Computed values

When the (100) surface plane of TaSiP (P4/nmm) (8.5 Å thick film) is calculated with r2SCAN, the specific surface energy is 2.14 J m⁻².

When a Pb_In center (site 2 of 4) in AlGaIn4Sb6 (Pmm2) (1 in every 8 substituted) is calculated with PBEsol, the energy of substitution is 0.24 eV.

When a Cu_Al center in MoSi2-type AlAu2 (1 in every 9 substituted) is calculated with SevenNet-0 (machine-learned potential), the energy of substitution is 0.54 eV.

When NiPt2CoFe4 (P4mm) is calculated with PBEsol, the heat of formation is -0.08 eV/atom.

When BiZnPd6 (P4/mmm) is calculated with HSE06, the mean density of states in a window of roughly ±0.4 eV centred on E_F is 0.496 states/eV per atom.

When Ag4Pd3NiMg (Imm2) is calculated with EAM (force field), the B_0 is 112 GPa.

We ran r²SCAN+D3(BJ)-ATM on a neutral In-on-Ir antisite (4-fold site) in SrIr2In2 (P4/nmm) (30-atom cell, from the pure elements) and found that its formation enthalpy is 0.09 eV.

We ran PBEsol on AuBa2O2Br (R-3m) and found that its B_0 is 45 GPa.

We ran PBEsol on the (100) surface plane of Ga3Co4V (I4/mmm) (10.0 Å thick film) and found that its calculated band-gap energy is 0.00 eV.

When the (100) surface plane of GaAu2BaGe (P4/nmm) (6.9 Å thick film) is calculated with r2SCAN, the average nearest-neighbor distance is 2.744 Å, the slab thickness between the outermost nuclei is 4.954 Å and the shortest interatomic contact is 2.520 Å.

When the (11-20) surface plane of NiPtFe2 (R-3m) (3.9 Å thick film) is calculated with PBEsol, the magnetic moment per atom is 1.75 μ_B/atom.

We ran HLE17 on a Bi_Ti center in antiferrodistortive TiSrO3 (1 in every 8 substituted) (remark: doubtful) and found that its total spin magnetic moment of the cell is 0.111 μB and its largest local magnetic moment (spin contribution) is 0.021 μB.